First-principles data

[r²SCAN] SbSiTe3 (R-3): crystal density = 5.18 g/cm^3, energy relative to competing phases = -22 meV/atom, cohesive energy = 2.95 eV per atom
[r²SCAN] RbSi2O4(OH) (C2/m): bulk modulus B0 = 32 GPa